Compound	Symmetry	System	Functional	Remark	Result
Sb2GaPAs2	Immm	at 2 gigapascals	DFT (r2SCAN)	-	near-Fermi-level density of states (DOS, window half-width ≈ 0.2 eV) 0.371 states/eV per atom
SnGe2SiO8	C2	+3% biaxial strain in the (100) plane	DFT-PBEsol	-	lattice parameter a 6.952 Å; cell length b 7.223 Å; unit-cell parameter c 7.643 Å; D_calc 3.635 g/cm3; ⟨d_NN⟩ 1.720 Å; d_min(Ge–first shell) 1.745 Å
Mg3ZnO4	Imm2	-	DFT-PBE	without LO-TO splitting	ω_max(Γ) 541 cm^-1
WVO4	Pmma	+0.5% uniaxial strain along [100]	DFT-PBE	-	volume 17 Å³ per atom
rock-salt SrTe	Fm-3m	(111)-plane biaxial strain: -3.6%	DFT-PBEsol	without LO-TO splitting	ω_max(Γ) 133 cm^-1
orthorhombic PtSi	-	(010)-plane biaxial strain: -1.5%	DFT (r2SCAN)	-	longest Pt bond length in the first coordination shell 2.916 Å; ε_⊥ (normal to the (010) plane) 1.723 %
AuGaSTe	Fmmm	at 1 gigapascals	DFT-PBEsol	-	near-Fermi-level density of states (DOS, window half-width ≈ 0.2 eV) 0.595 states/eV per atom
GaAlNP	Pmm2	-	DFT-PBEsol	-	longest Al bond length in the first coordination shell 1.960 Å
W2Mn3Si	P63/mmc	uniaxial [0001] strain of -1.2%	MACE-MPA-0 (machine-learned potential)	-	volume 12 Å³ per atom
Zn2SeS	P-4m2	+1% biaxial strain in the (001) plane	DFT-PBEsol	-	frequency of the lowest Γ-point optical mode (negative values denote imaginary frequencies) 71.27 cm^-1
RuNi2Ga	Fm-3m	-	PET-OMat-S (machine-learned potential)	-	second-order elastic constant C11 150.1 GPa; second-order elastic constant C12 219.3 GPa; second-order elastic constant C44 88.12 GPa
SrAl2TiO6	R32	-	DFT (LDA)	doubtful	average electron effective mass 1.50 m_e
Ge9Si	R3m	(0001)-plane biaxial strain: -0.5%	DFT-PBEsol	-	strain energy per atom 0.693 meV atom⁻¹; average of the two in-plane principal stresses (tension taken as positive) -0.871 GPa
MnCoPd3Ni3	P-4m2	-	PET-OMat-S (machine-learned potential)	without LO-TO splitting	ω_max(Γ) 247 cm^-1
TlLaAsCl	R3m	-	PET-OMAD-S (machine-learned potential)	-	Hill shear modulus 9.85 GPa; Hill Young's modulus E_H 25.76 GPa; second-order elastic constant C11 53.08 GPa; second-order elastic constant C12 24.24 GPa; second-order elastic constant C13 9.84 GPa; second-order elastic constant C33 25.92 GPa
Nb6InSn	Pm-3	-	DFT-PBE	-	volume 19 Å³ per atom
NbCd3	Pm-3m	-	DFT-PBE	-	near-Fermi-level density of states (DOS, window half-width ≈ 0.2 eV) 0.445 states/eV per atom; average v_F 4.587 10⁵ m/s; Hill shear modulus 46.37 GPa; Hill Young's modulus E_H 119.3 GPa; second-order elastic constant C11 135.2 GPa; second-order elastic constant C12 71.68 GPa
FePd	R-3m	-	DFT-PBE	-	lattice parameter a 2.729 Å; unit-cell parameter c 13.06 Å; D_calc 9.603 g/cm3; ⟨d_NN⟩ 2.686 Å; d_min(Fe–first shell) 2.686 Å; longest Fe bond length in the first coordination shell 2.729 Å
Pb2ZrTiO6	P4mm	-1.2% biaxial strain in the (110) plane	DFT-PBEsol	-	orientationally averaged effective hole mass (harmonic average) 0.501 m_e; strain energy per atom 2.913 meV atom⁻¹; average of the two in-plane principal stresses (tension taken as positive) -2.681 GPa
TiMoC	P3m1	+0.5% uniaxial strain along [0001]	DFT-PBEsol	-	near-Fermi-level density of states (DOS, window half-width ≈ 0.2 eV) 0.625 states/eV per atom; average v_F 2.037 10⁵ m/s; strain energy per atom 0.269 meV atom⁻¹; uniaxial stress σ (positive in tension) 1.827 GPa
Na6BiSbO8	P2	-1.5% biaxial strain in the (100) plane	DFT-PBEsol	-	longest O bond length in the first coordination shell 2.483 Å; ε_⊥ (normal to the (100) plane) 0.767 %
BeLu2P2S	P-6m2	-	DFT-PBEsol	-	average electron effective mass 0.55 m_e
ZrNbNi2	Pm	uniaxial [010] strain of -1.2%	PET-OMAD-S (machine-learned potential)	-	volume 15 Å³ per atom
HfNiSi4	R-3m	-	PET-OMat-S (machine-learned potential)	-	volume 16 Å³ per atom